3C-SiC in F-43m, Mo incorporated on the Si sublattice (Mo_Si), 3C polytype, charge +1, spin 1/2, about D2d symmetry, nucleus: C with 4 Si at 1.88 to 1.89 Å, 3.63 Å from the atom with the most spin, mean of 4 alike | HSE06 hybrid DFT | isotropic ¹³C hyperfine coupling constant: -0.78 MHz | dipolar ¹³C hyperfine coupling constant T (A∥ = a_iso + 2T): 0.24 MHz | Voronoi spin population of the atom: 0.000 electrons | p-orbital spin population in the atom's PAW sphere: -0.001 electrons
diamond (C), substitutional Be atom adjacent to a substitutional O atom (Be_C–O_C), charge -1, spin 1/2, about Cs symmetry, nucleus: C with 4 C at 1.53 to 1.55 Å, 2.32 Å from the atom with the most spin, mean of 2 alike | PBEsol on HSE06 geometries | isotropic ¹³C hyperfine coupling constant: 40.7 MHz | dipolar ¹³C hyperfine coupling constant T (A∥ = a_iso + 2T): 4.29 MHz | Voronoi spin population of the atom: 0.039 electrons